Computed values

CH6F6N3As [R-3m] (at 6 GPa) was studied in r²SCAN+D3(BJ) (remark: without LO-TO splitting), where its highest phonon wavenumber at q = 0 (without LO–TO splitting) equals 3735 cm⁻¹.
Within MACE-MPA-0 (machine-learned potential), rock-salt SnS [Fm$\bar{3}$m, no. 225] is found to have a v$_{L}$ (polycrystal) of 4.155 km/s, a polycrystalline transverse sound velocity of 2.056 km/s and a Debye temperature from elastic wave velocities of 234.5 K. In the lab, SnS (Pnma) shows a longitudinal speed of sound of 3715 m/s (ultrasonic pulse echo) and a transverse speed of sound of 1701 m/s (ultrasonic pulse echo). In the lab, SnS (orthorhombic, Pnma) shows a Debye temperature of 270 K (80 K).
Within r2SCAN, Ca2Ga2O5 [Ima2] is found to have a distance from calcium to the furthest atom in its first coordination sphere of 2.563 Å.
Sr$_{4}$CrFeO$_{6}$ [C2/m, no. 12] (ε_[001] = -0.8%, uniaxial) was studied in HSE06, where its computed band gap E$_{g}$ equals 2.07 eV.
Within WC, Mn$_{2}$TiS$_{4}$ [Cm, no. 8] (biaxially strained by -0.8% in the (001) plane) is found to have a D(E) averaged from about 0.2 eV below to about 0.2 eV above E$_{F}$ of 0.629 states/eV per atom, a DOS spin polarization near E$_{F}$ of -2.56 % and a highest spin magnetic moment among all atomic sites of 4.157 Bohr magnetons.
Within r2SCAN, CdIrF$_{6}$ [R$\bar{3}$, no. 148] (lattice fixed to that of HgIrF$_{6}$) is found to have a G$_{H}$ of 12.86 GPa, an aggregate Young's modulus Y (VRH) of 32.72 GPa, an elastic constant C$_{11}$ of 32.05 GPa, an elastic constant C$_{12}$ of 11.32 GPa, an elastic constant C$_{13}$ of 23.13 GPa and an elastic constant C$_{33}$ of 58.10 GPa.
Hf$_{4}$SnC$_{2}$As [P$\bar{6}$m2, no. 187] was studied in r2SCAN, where its lattice parameter a equals 3.382 Å, its c lattice constant equals 13.36 Å, its D$_{calc}$ equals 11.70 g/cm³ and its average nearest-neighbor distance equals 2.446 Å.
Within PBEsol, ZrGeSi2O8 [P3] is found to have a cell volume per atom of 18.8 Å³ per atom.
Mn$_{4}$GaC$_{2}$As [P$\bar{6}$m2, no. 187] (at 4.5 gigapascals) was studied in r2SCAN, where its lattice parameter a equals 2.957 Å, its c lattice constant equals 11.70 Å, its D$_{calc}$ equals 7.276 g/cm³, its average nearest-neighbor distance equals 2.129 Å, its distance from carbon to the closest atom in its first coordination shell equals 1.977 Å and its distance from carbon to the furthest atom in its first coordination sphere equals 2.008 Å.
Within HSE06, K$_{2}$BaIrO$_{4}$ [I$\bar{4}$m2, no. 119] (+2% (001) biaxial strain, out-of-plane dimension fixed) is found to have an average nearest-neighbor distance of 2.255 Å, a distance from barium to the closest atom in its first coordination shell of 2.915 Å and a distance from barium to the furthest atom in its first coordination sphere of 2.915 Å.
Within r2SCAN, MgHgPt$_{3}$Si [R3m, no. 160] (lattice fixed to that of MgZnPt$_{3}$Si) is found to have an average nearest-neighbor distance of 2.520 Å and an average Hg-site bond length (16 nearest neighbors) of 3.046 Å.
Pb$_{3}$P$_{2}$Se$_{6}$ [P$\bar{3}$, no. 147] ([1$\bar{1}$00] axis strained by +2%, remaining dimensions unchanged) was studied in PBEsol, where its average electron effective mass equals 0.38 m0.